First-principles data

Formula	Symmetry	Case	Functional	Remark	Result
Al4PAs3	P-4m2	+3% biaxial strain in the (001) plane, other dimensions held	PBE0	-	theoretical band gap Eg 2.82 eV
rhombohedral Mg2Zn5S7	No. 160	-	r2SCAN	-	volume 20.4 Å³/atom
tetragonal LaRu2Si2N	No. 139	under uniaxial strain of -3% in the [110] direction	PBEsol	without LO-TO splitting	ω_max(Γ) 973 cm^-1
tetragonal lithium indium sulfide	No. 115	-	PBEsol	-	bulk elastic modulus 42 GPa
cubic PdCuZnAl	No. 216	-	HSE06	-	lowest zone-center optical phonon frequency (negative if imaginary) 125.6 cm^-1
rhombohedral GaB4As3Sb2	No. 160	-	LAK	doubtful: it includes the strain energy of another functional's geometry	ΔHf 0.20 eV/atom
Hg8S5Te3	P3m1	-	PET-MAD-S 1.6 (machine-learned potential)	-	bulk elastic modulus 46 GPa
orthorhombic MgRhCuZn	No. 47	-	mBEEF	-	volume 13.7 Å³/atom